Simulation summary

[Pt(NH3)2(OH)4](aq) (octahedrally coordinated, singlet spin state) was studied in ωB97M-V/SMD//B3LYP-D4 with no outer waters, where its HOMO eigenvalue equals -9.773 eV, its LUMO eigenvalue (state may have diffuse character) equals 0.732 eV, its ΔG_solv (implicit solvent) equals -164.8 kJ/mol and its molecular dipole moment equals 11.17 D.
Within ωB97M-V/SMD//B3LYP-D4 with no outer waters, the [Co(C2H8N2)3]2+ cation in aqueous media (octahedral, quartet, ligand bound by 6 amine N; ligand, in any protonation state: ethylenediamine) is found to have a HOMO eigenvalue of -8.645 eV, a LUMO eigenvalue (state may have diffuse character) of 0.977 eV, a ΔG_solv (implicit solvent) of -730.4 kJ/mol and a dipole moment (origin at the center of mass) of 0.01 D.
Within ωB97M-V/SMD//B3LYP-D4 with no outer waters, aqueous [Sn(C2H8N2)(C2H9N2)(OH)]²⁺ (distorted seesaw, singlet, ligand bound by 3 amine N, protonated at amine N; ligand, in any protonation state: ethylenediamine) is found to have a HOMO eigenvalue of -8.745 eV, a LUMO eigenvalue (state may have diffuse character) of 0.726 eV, a ΔG_solv (implicit solvent) of -769.5 kJ/mol and a dipole moment (origin at the center of mass) of 7.78 D.
Within ωB97M-V/SMD//B3LYP-D4 with no outer waters, [WO3(C6H4NO2)(OH)]2− in water (distorted octahedral, singlet, ligand bound by 1 carboxyl O and 1 ring N; ligand, in any protonation state: picolinate) is found to have a HOMO eigenvalue of -9.412 eV, a LUMO eigenvalue (state may have diffuse character) of 0.376 eV, a ΔG_solv (implicit solvent) of -902.0 kJ/mol and a dipole moment (origin at the center of mass) of 16.78 D.
Within ωB97M-V/SMD//B3LYP-D4 with no outer waters, aqueous [Hf(C2O4)(OH)(H2O)4]⁺ (pentagonal bipyramidal, singlet, ligand bound by 2 carboxyl O; ligand, in any protonation state: oxalate) is found to have a HOMO eigenvalue of -10.213 eV, a LUMO eigenvalue (state may have diffuse character) of 0.453 eV, a ΔG_solv (implicit solvent) of -539.7 kJ/mol and a dipole moment (origin at the center of mass) of 29.33 D.
aqueous [Cr(C2H4NO2)2(H2O)2]⁺ (octahedral, quartet, ligand bound by 2 amine N and 2 carboxyl O; ligand, in any protonation state: glycinate) was studied in ωB97M-V/SMD//B3LYP-D4 with no outer waters, where its HOMO eigenvalue equals -10.428 eV, its LUMO eigenvalue (state may have diffuse character) equals 0.478 eV, its ΔG_solv (implicit solvent) equals -456.7 kJ/mol and its dipole moment (origin at the center of mass) equals 22.37 D.